Formula	Case	Method	Remark	Segregation energy relative to the middle of the film (negative if favorable) [eV per N]
isolated slab with 6 metal-atom layers built from bulk P21/c HfO2 in the (001) orientation	2×1 cell, bare, doped with 2 N for O and 1 O vacancy per 53 Å² cell, dopants in the outermost cation layer	r2SCAN on r2SCAN+rVV10 geometries	the same calculation in r2SCAN+rVV10 missed its lab check	-0.668
a free-standing (-111) film of 6 cation layers cut from monoclinic (P21/c) Hf0.5Zr0.5O2	Hf and Zr in alternate planes, bare, doped with 2 N for O and 1 O vacancy per 44 Å² cell, dopants in the second cation layer	LDA on r2SCAN+rVV10 geometries	the same calculation in r2SCAN+rVV10 missed its lab check; includes a move of the O vacancy to the surface	-0.543
isolated slab with 6 metal-atom layers built from bulk P21/c ZrO2 in the (-111) orientation	bare, doped with 2 N for O and 1 O vacancy per 44 Å² cell, dopants in the outermost cation layer	PBEsol on r2SCAN+rVV10 geometries	the same calculation in r2SCAN+rVV10 missed its lab check	-0.490